{"formula": "periclase (magnesium monoxide)", "case": "Re replacing Mg, charge state -1, free-carrier scattering neglected", "xc": "HSE06 (partly with r2SCAN force constants) + T-matrix and Boltzmann transport", "remark": "the same calculation in r2SCAN missed its lab check on dopants that give free carriers; the defect's scattering is probably a little low", "lattice thermal conductivity at 300 K (1e17 defects/cm³) [W/(m K)]": 54.8, "lattice thermal conductivity at 300 K (1e18 defects/cm³) [W/(m K)]": 54.2, "lattice thermal conductivity at 300 K (1e19 defects/cm³) [W/(m K)]": 49.9, "lattice thermal conductivity at 300 K (1e20 defects/cm³) [W/(m K)]": 33.5, "lattice thermal conductivity at 300 K (1e21 defects/cm³) [W/(m K)]": 12.1}
{"formula": "monoclinic hafnium(IV) oxide", "case": "P interstitial defect, defect charge +3, conc. 1E20 cm-3, w/o free-carrier scattering, directional avg.", "xc": "PBEsol (partly with r2SCAN force constants) + T-matrix and Boltzmann transport", "remark": "the same calculation in r2SCAN missed its lab check on dopants that give free carriers; the defect's scattering is probably a little low; the host's anharmonic force constants fit less well than usual", "lattice thermal conductivity at 300 K (free paths limited by boundaries to 20 nm) [W/(m K)]": 4.20, "lattice thermal conductivity at 300 K (free paths limited by boundaries to 100 nm) [W/(m K)]": 6.19, "lattice thermal conductivity at 300 K (free paths limited by boundaries to 1000 nm) [W/(m K)]": 8.60}
{"formula": "cubic aluminum monophosphide", "case": "Fe replacing Al, neutral defect with 5 unpaired electrons, concentration 1 × 10²⁰ cm⁻³", "xc": "HSE06 (partly with r2SCAN force constants) + T-matrix and Boltzmann transport", "remark": "the same calculation in r2SCAN missed its lab check; leaves out scattering by the defect's spin or reorientation", "lattice thermal conductivity at 300 K (free paths limited by boundaries to 20 nm) [W/(m K)]": 11.7, "lattice thermal conductivity at 300 K (free paths limited by boundaries to 100 nm) [W/(m K)]": 24.6, "lattice thermal conductivity at 300 K (free paths limited by boundaries to 1000 nm) [W/(m K)]": 43.6}
{"formula": "wurtzite zinc monoxide", "case": "Ce replacing Zn, direction-averaged, defect charge +2, carrier-phonon scattering not included", "xc": "PBEsol (partly with r2SCAN force constants) + T-matrix and Boltzmann transport", "remark": "the same calculation in r2SCAN missed its lab check on dopants that give free carriers; the defect's scattering is probably a little low", "lattice thermal conductivity at 300 K (1e17 defects/cm³) [W/(m K)]": 46.2, "lattice thermal conductivity at 300 K (1e18 defects/cm³) [W/(m K)]": 45.1, "lattice thermal conductivity at 300 K (1e19 defects/cm³) [W/(m K)]": 38.3, "lattice thermal conductivity at 300 K (1e20 defects/cm³) [W/(m K)]": 21.8, "lattice thermal conductivity at 300 K (1e21 defects/cm³) [W/(m K)]": 7.30}
{"formula": "wurtzite aluminium nitride", "case": "Co interstitial defect, direction-averaged, defect charge -1, carrier-phonon scattering not included", "xc": "PBEsol (partly with r2SCAN force constants) + T-matrix and Boltzmann transport", "remark": "the same calculation in r2SCAN missed its lab check on dopants that give free carriers; the defect's scattering is probably a little low; from a small supercell, whose images affect the defect strongly", "lattice thermal conductivity at 300 K (1e17 defects/cm³) [W/(m K)]": 312, "lattice thermal conductivity at 300 K (1e18 defects/cm³) [W/(m K)]": 303, "lattice thermal conductivity at 300 K (1e19 defects/cm³) [W/(m K)]": 249, "lattice thermal conductivity at 300 K (1e20 defects/cm³) [W/(m K)]": 124, "lattice thermal conductivity at 300 K (1e21 defects/cm³) [W/(m K)]": 40.9}
{"formula": "c-boron monoarsenide", "case": "Na replacing B, charge state -2, Na relaxed off-center, resembling an interstitial–vacancy pair, free-carrier scattering neglected", "xc": "PBEsol (partly with r2SCAN force constants) + T-matrix and Boltzmann transport", "remark": "the same calculation in r2SCAN missed its lab check on dopants that give free carriers; from a small supercell, whose images affect the defect strongly; rough, as a distortion around the defect is nearly unstable", "lattice thermal conductivity at 300 K (1e17 defects/cm³) [W/(m K)]": 1210, "lattice thermal conductivity at 300 K (1e18 defects/cm³) [W/(m K)]": 943, "lattice thermal conductivity at 300 K (1e19 defects/cm³) [W/(m K)]": 347, "lattice thermal conductivity at 300 K (1e20 defects/cm³) [W/(m K)]": 89.8}
{"formula": "ZnInGaO4", "sg": "R3m", "case": "Gd on In's site, ordered model, neutral, 1e20 defects/cm³, averaged over directions", "xc": "r2SCAN + T-matrix and Boltzmann transport", "remark": "this method missed its lab check; the real, disordered material conducts heat much less well", "lattice thermal conductivity at 300 K (with only the defect's mass change) [W/(m K)]": 23.2, "lattice thermal conductivity at 300 K (with only the defect's force-constant change) [W/(m K)]": 23.2}
{"formula": "wurtzite indium mononitride", "case": "Hf replacing In, defect charge +1, conc. 1E20 cm-3, w/o free-carrier scattering, directional avg.", "xc": "HSE06 (partly with r2SCAN force constants) + T-matrix and Boltzmann transport", "remark": "the same calculation in r2SCAN missed its lab check on dopants that give free carriers; the defect's scattering is probably a little low", "lattice thermal conductivity at 300 K (free paths limited by boundaries to 20 nm) [W/(m K)]": 12.2, "lattice thermal conductivity at 300 K (free paths limited by boundaries to 100 nm) [W/(m K)]": 32.7, "lattice thermal conductivity at 300 K (free paths limited by boundaries to 1000 nm) [W/(m K)]": 69.5}
{"formula": "rutile SnO2", "sg": "P42/mnm", "case": "interstitial Cu, charge +2, 1 unpaired electron, no free-carrier scattering, 1e20 defects/cm³", "xc": "HSE06 (partly with r2SCAN force constants) + T-matrix and Boltzmann transport", "remark": "the same calculation in r2SCAN missed its lab check on dopants that give free carriers; the defect's scattering is probably a little low; leaves out scattering by the defect's spin or reorientation", "lattice thermal conductivity at 300 K (perpendicular to c) [W/(m K)]": 25.4, "lattice thermal conductivity at 300 K (along c) [W/(m K)]": 38.7}
{"formula": "bixbyite diindium trioxide", "case": "La replacing In, In(C2) site, q = +2, without phonon-carrier scattering", "xc": "PBEsol (partly with r2SCAN force constants) + T-matrix and Boltzmann transport", "remark": "the same calculation in r2SCAN missed its lab check on dopants that give free carriers; the defect's scattering is probably a little low; rough, as an atom is too loosely held to be harmonic", "lattice thermal conductivity at 300 K (1e17 defects/cm³) [W/(m K)]": 12.8, "lattice thermal conductivity at 300 K (1e18 defects/cm³) [W/(m K)]": 12.6, "lattice thermal conductivity at 300 K (1e19 defects/cm³) [W/(m K)]": 11.4, "lattice thermal conductivity at 300 K (1e20 defects/cm³) [W/(m K)]": 7.35}
{"formula": "cubic diamond (carbon)", "case": "substitutional Sr impurity, 1 × 10^20 defects per cm^3, each with charge +1 and 3 unpaired electrons, no phonon scattering by free carriers", "xc": "r2SCAN + T-matrix and Boltzmann transport", "remark": "this method missed its lab check on dopants that give free carriers; leaves out scattering by the defect's spin or reorientation", "lattice thermal conductivity at 300 K (with only the defect's mass change) [W/(m K)]": 568, "lattice thermal conductivity at 300 K (with only the defect's force-constant change) [W/(m K)]": 501}
{"formula": "4H-carborundum", "case": "Ni interstitial defect, 4H, q = +1, 1 unpaired spin(s), phonon–carrier scattering neglected, 1×10^20 cm⁻³ defects, averaged over directions", "xc": "r2SCAN + T-matrix and Boltzmann transport", "remark": "this method missed its lab check on dopants that give free carriers; the defect's scattering is probably a little low; leaves out scattering by the defect's spin or reorientation; rough, as its electronic state depends on the k-points", "lattice thermal conductivity at 300 K (with only the defect's force-constant change, as if it had no mass) [W/(m K)]": 254}
{"formula": "BN", "sg": "F-43m", "case": "interstitial Fe, charge +1, 1 unpaired electron, no free-carrier scattering, 1e20 defects/cm³", "xc": "r2SCAN + T-matrix and Boltzmann transport", "remark": "this method missed its lab check on dopants that give free carriers; the defect's scattering is probably a little low; leaves out scattering by the defect's spin or reorientation; rough, as an atom is too loosely held to be harmonic", "lattice thermal conductivity at 300 K (free paths limited by boundaries to 20 nm) [W/(m K)]": 46.6, "lattice thermal conductivity at 300 K (free paths limited by boundaries to 100 nm) [W/(m K)]": 88.7, "lattice thermal conductivity at 300 K (free paths limited by boundaries to 1000 nm) [W/(m K)]": 118}
{"formula": "alpha-Al2O3", "sg": "R-3c", "case": "interstitial Mn, charge +3, 2 unpaired electrons, no free-carrier scattering, 1e20 defects/cm³, averaged over directions", "xc": "r2SCAN + T-matrix and Boltzmann transport", "remark": "this method missed its lab check on dopants that give free carriers; the defect's scattering is probably a little low; leaves out scattering by the defect's spin or reorientation", "lattice thermal conductivity at 300 K (with only the defect's force-constant change, as if it had no mass) [W/(m K)]": 29.7}
{"formula": "cubic zinc telluride", "sg": "#216", "case": "Ge replacing Te, 1×10²⁰ cm⁻³ of defects in the -2 charge state, neglecting phonon-carrier scattering", "xc": "r2SCAN + T-matrix and Boltzmann transport", "remark": "this method missed its lab check on dopants that give free carriers; the defect's scattering is probably a little low; the change in the bonds probably reaches beyond the atoms calculated", "lattice thermal conductivity at 300 K (free paths limited by boundaries to 20 nm) [W/(m K)]": 2.65, "lattice thermal conductivity at 300 K (free paths limited by boundaries to 100 nm) [W/(m K)]": 5.47, "lattice thermal conductivity at 300 K (free paths limited by boundaries to 1000 nm) [W/(m K)]": 10.7}
{"formula": "α-Ga2O3", "sg": "R-3c", "case": "La on Ga's site, neutral, La relaxed off the site, averaged over directions", "xc": "r2SCAN + T-matrix and Boltzmann transport", "remark": "this method missed its lab check; the change in the bonds probably reaches beyond the atoms calculated", "lattice thermal conductivity at 300 K (1e17 defects/cm³) [W/(m K)]": 16.3, "lattice thermal conductivity at 300 K (1e18 defects/cm³) [W/(m K)]": 16.3, "lattice thermal conductivity at 300 K (1e19 defects/cm³) [W/(m K)]": 15.9, "lattice thermal conductivity at 300 K (1e20 defects/cm³) [W/(m K)]": 13.4, "lattice thermal conductivity at 300 K (1e21 defects/cm³) [W/(m K)]": 8.06}
{"formula": "wurtzite gallium mononitride", "case": "Mn replacing Ga, q = +2, S = 2/2, n_def = 1×10²⁰ cm⁻³, without phonon–carrier scattering, orientational average", "xc": "r2SCAN + T-matrix and Boltzmann transport", "remark": "this method missed its lab check on dopants that give free carriers; leaves out scattering by the defect's spin or reorientation; the change in the bonds probably reaches beyond the atoms calculated", "lattice thermal conductivity at 300 K (with only the defect's mass change) [W/(m K)]": 220}
{"formula": "β-trisilicon tetranitride", "case": "As replacing N, Wyckoff 6h (N), charge -2, As off-centre, without free-carrier scattering, 1e20 cm⁻³ defects, averaged over crystal directions", "xc": "PBEsol (partly with r2SCAN force constants) + T-matrix and Boltzmann transport", "remark": "the same calculation in r2SCAN missed its lab check on dopants that give free carriers; the defect's scattering is probably a little low; may not be converged in the phonon mesh; this method makes the pure crystal's conductivity far too high", "lattice thermal conductivity at 300 K (with only the defect's force-constant change) [W/(m K)]": 71.1}
{"formula": "cubic aluminium antimonide", "case": "antimony monovacancy (V_Sb), charge state +1, free-carrier scattering neglected", "xc": "PBEsol (partly with r2SCAN force constants) + T-matrix and Boltzmann transport", "remark": "the same calculation in r2SCAN missed its lab check on dopants that give free carriers; the defect's scattering is probably a little low; a lower structure may have been missed; this charge state may not be the stable one; rough, as an atom is too loosely held to be harmonic", "lattice thermal conductivity at 300 K (1e17 defects/cm³) [W/(m K)]": 40.3, "lattice thermal conductivity at 300 K (1e18 defects/cm³) [W/(m K)]": 37.2, "lattice thermal conductivity at 300 K (1e19 defects/cm³) [W/(m K)]": 25.2, "lattice thermal conductivity at 300 K (1e20 defects/cm³) [W/(m K)]": 10.4}
{"formula": "elemental silicon-I", "case": "substitutional Se impurity, defect conc. 1E20/cm³, charge 0", "xc": "r2SCAN + T-matrix and Boltzmann transport", "remark": "this method missed its lab check; rough, as its electronic state depends on the k-points; sensitive to a small gap between the defect's levels", "lattice thermal conductivity at 300 K (with only the defect's mass change) [W/(m K)]": 98.7, "lattice thermal conductivity at 300 K (with only the defect's force-constant change) [W/(m K)]": 80.9}
{"formula": "zinc-blende BP", "sg": "F-43m", "case": "interstitial N, charge -1, no free-carrier scattering, 1e20 defects/cm³", "xc": "PBEsol (partly with r2SCAN force constants) + T-matrix and Boltzmann transport", "remark": "the same calculation in r2SCAN missed its lab check on dopants that give free carriers; may not be converged in the phonon mesh; from a small supercell, whose images affect the defect strongly; rough, as an atom is too loosely held to be harmonic", "lattice thermal conductivity at 300 K (free paths limited by boundaries to 20 nm) [W/(m K)]": 28.0, "lattice thermal conductivity at 300 K (free paths limited by boundaries to 100 nm) [W/(m K)]": 68.4, "lattice thermal conductivity at 300 K (free paths limited by boundaries to 1000 nm) [W/(m K)]": 144}